DFT results

[HSE06 with r2SCAN's spin-orbit shift] GaGeTe/In2Se3-oct bilayer (remark: unreliable, as it has next to no gap): theoretical lower sheet's gap = 1.504 eV, theoretical upper sheet's gap = 1.585 eV
[HSE06 with r2SCAN's spin-orbit shift] SnS2/HfNI bilayer: theoretical lower sheet's gap = 1.367 eV, theoretical upper sheet's gap = 2.457 eV
[HSE06 with r2SCAN's spin-orbit shift] MoSSe on Mo0.25W0.75Te2: theoretical lower sheet's gap = 1.223 eV, theoretical upper sheet's gap = 1.938 eV
[HSE06 with r2SCAN's spin-orbit shift] ZrSe3 on WSi2N4: theoretical lower sheet's gap = 2.730 eV, theoretical upper sheet's gap = 1.222 eV
[HSE06 with r2SCAN's spin-orbit shift] PtTeSe/Cu2WS4 bilayer: theoretical lower sheet's gap = 2.485 eV, theoretical upper sheet's gap = 1.131 eV
[HSE06 with r2SCAN's spin-orbit shift] PtSeTe/PtSe2 bilayer: theoretical lower sheet's gap = 1.741 eV, theoretical upper sheet's gap = 1.131 eV
[HSE06 with r2SCAN's spin-orbit shift] In2Se3-tet/TeO2 bilayer: theoretical lower sheet's gap = 3.665 eV, theoretical upper sheet's gap = 1.504 eV
[HSE06 with r2SCAN's spin-orbit shift] W0.5Mo0.5S2/HfSSe bilayer: theoretical lower sheet's gap = 1.411 eV, theoretical upper sheet's gap = 2.051 eV
[HSE06 with r2SCAN's spin-orbit shift] PtO2/SnSe2 bilayer: theoretical lower sheet's gap = 1.452 eV, theoretical upper sheet's gap = 3.429 eV
[HSE06 with r2SCAN's spin-orbit shift] W0.75Mo0.25S2/WS2 bilayer: theoretical lower sheet's gap = 2.044 eV, theoretical upper sheet's gap = 2.048 eV
[HSE06 with r2SCAN's spin-orbit shift] GeS/GaSe bilayer: theoretical lower sheet's gap = 2.983 eV, theoretical upper sheet's gap = 2.380 eV
[HSE06 with r2SCAN's spin-orbit shift] MoTe2/arsenene bilayer: theoretical lower sheet's gap = 2.117 eV, theoretical upper sheet's gap = 1.367 eV
[HSE06 with r2SCAN's spin-orbit shift] InSe/HfNI bilayer: theoretical lower sheet's gap = 1.367 eV, theoretical upper sheet's gap = 2.388 eV
[HSE06 with r2SCAN's spin-orbit shift] PtSSe/PtSe2 bilayer: theoretical lower sheet's gap = 1.741 eV, theoretical upper sheet's gap = 2.111 eV
[HSE06 with r2SCAN's spin-orbit shift] In2Se3-tet/arsenene bilayer: theoretical lower sheet's gap = 2.117 eV, theoretical upper sheet's gap = 1.504 eV
[HSE06 with r2SCAN's spin-orbit shift] W0.5Mo0.5Te2/PtSe2 bilayer: theoretical lower sheet's gap = 1.741 eV, theoretical upper sheet's gap = 1.286 eV
[HSE06 with r2SCAN's spin-orbit shift] TiNBr/MoSe2 bilayer (remark: unreliable, as it has next to no gap): theoretical lower sheet's gap = 1.795 eV, theoretical upper sheet's gap = 1.597 eV
[HSE06 with r2SCAN's spin-orbit shift] PtS2/WSe2 bilayer: theoretical lower sheet's gap = 1.720 eV, theoretical upper sheet's gap = 2.621 eV
[HSE06 with r2SCAN's spin-orbit shift] W0.25Mo0.75S2/WTeSe bilayer: theoretical lower sheet's gap = 1.493 eV, theoretical upper sheet's gap = 2.064 eV
[HSE06 with r2SCAN's spin-orbit shift] W0.5Mo0.5Se2/WSSe bilayer: theoretical lower sheet's gap = 1.904 eV, theoretical upper sheet's gap = 1.759 eV
[HSE06 with r2SCAN's spin-orbit shift] Mo0.5W0.5Te2 on MoS2: theoretical lower sheet's gap = 2.074 eV, theoretical upper sheet's gap = 1.286 eV
[HSE06 with r2SCAN's spin-orbit shift] GaSe on Mo0.25W0.75S2: theoretical lower sheet's gap = 2.048 eV, theoretical upper sheet's gap = 2.983 eV
[HSE06 with r2SCAN's spin-orbit shift] PtTeSe/PtSeTe bilayer: theoretical lower sheet's gap = 1.131 eV, theoretical upper sheet's gap = 1.131 eV
[HSE06 with r2SCAN's spin-orbit shift] SnSe2/HfNBr bilayer: theoretical lower sheet's gap = 2.972 eV, theoretical upper sheet's gap = 1.452 eV